trigonal Hf3TiSe4Te4 [#156], neutral antisite Ti on the Te sublattice (TiTe) (site 2 of 4), calculated in a cell of 36 atoms
functional: r2SCAN+D3(BJ)
DOS within ~0.4 eV of EF: 0.446 states/eV per atom

tetragonal YZn6Ga2 [#123]
functional: r2SCAN meta-GGA
DOS within ~0.4 eV of EF: 0.222 states/eV per atom

orthorhombic ZnTaF6 [#71]
functional: BEEF-vdW
remark: doubtful: the average over energy may be far from the value at the Fermi level itself, and can even change the other way
DOS within ~0.4 eV of EF: 1.035 states/eV per atom

tetragonal Pt5Pd [#123], neutral B interstitial (B_i), calculated in a cell of 24 atoms
functional: r2SCAN+SOC
DOS within ~0.4 eV of EF: 1.237 states/eV per atom

trigonal Au4Ga3Sn3 [#156], Cd replacing Ga (CdGa) (site 1 of 3), Cd doping level: 8.33%
functional: SCAN+rVV10
DOS within ~0.4 eV of EF: 0.333 states/eV per atom

tetragonal MgGa6Al [#123]
functional: HSE06 hybrid DFT
DOS within ~0.4 eV of EF: 0.338 states/eV per atom

Hf3Co2Zn3 [P31m], neutral Co vacancy, 24-atom cell
functional: r2SCAN meta-GGA
DOS within ~0.4 eV of EF: 0.613 states/eV per atom

PdCoO2 delafossite
functional: r2SCAN meta-GGA
DOS within ~0.4 eV of EF: 0.173 states/eV per atom

monoclinic SrPtAlGaSi [#5]
functional: SG4
DOS within ~0.4 eV of EF: 0.375 states/eV per atom
alloy formation enthalpy from the I4mm parent compounds SrPtAl2Si and SrPtGa2Si: 5.568 meV/atom

Re3S3Se2Te [Cm]
functional: DFT-LDA
DOS within ~0.4 eV of EF: 0.416 states/eV per atom

orthorhombic V6NiPt3 [#38]
functional: DFT (PBEsol)
DOS within ~0.4 eV of EF: 0.910 states/eV per atom

cubic Sc3TiN4 [#221], Cd replacing Sc (CdSc), Cd doping level: 8.33%
functional: r2SCAN meta-GGA
DOS within ~0.4 eV of EF: 0.170 states/eV per atom